Calculated properties

Pb4Mg3S7 (space group No. 166)
functional: PBEsol
calculated VBM–CBM gap: 0.00 eV

Ga2Ca2O5 (space group No. 46), -2% equibiaxial strain in (001)
functional: evGW0@r2SCAN
calculated lowest direct bandgap: 4.903 eV